Computed values

compound	symmetry	functional	remark	surface energy [J/m²]
(113̄)-oriented ordered HgI₁.₅Br₀.₅ surface	Cm	r2SCAN+rVV10	-	0.16
(001)-oriented BaO₁₆Ta₆ surface	Amm2	r2SCAN	may be polar	1.17
(011̄5)-oriented Ag₄GaMg₃ surface	R3̄m	r2SCAN	-	0.97
(110)-oriented CoNiY surface	Imma	r2SCAN	-	1.57
(101)-oriented Cs₂K₄O₅Zn₂ surface	C2/m	r2SCAN	-	0.30
(111)-oriented Br₃CdRb surface	Pnma	r2SCAN+rVV10	-	0.29
(021)-oriented SbSe₁₅Zn₁₆ surface	Cm	PBEsol	-	0.38
(110)-oriented Cu₂Si₃Zr₂ surface	P4/nmm	r2SCAN	-	1.76